Simulation summary

Al$_{3}$Co$_{3}$Cu$_{2}$Ta [Amm2] | r2SCAN | mean distance from Ta to its 13 nearest neighbours: 2.710 Å